{"compound": "*CHCHCHCHCH → *CHCHCCHCH + *H over Mo(110)", "method": "rev-vdW-DF2", "remark": "this method missed its lab check", "energy barrier for the surface reaction from the adsorbed initial state [eV]": 0.43}